r2SCAN on PBEsol geometries gives randomly distributed Ti vacancies in TiSi [Pnma] (defect-to-lattice-site ratio 12.0:100, corresponding to 24% of the titanium positions) a density of states at the Fermi level of 0.52 states/(eV atom).